Simulation summary

crystal; symmetry; functional; remark; mixing energy relative to Zn2SSe and Cd2SSe in the R3m structure [meV/atom]
Cd3ZnS2Se2; Pm; PBEsol; doubtful: it includes the strain energy of another functional's geometry; 25.98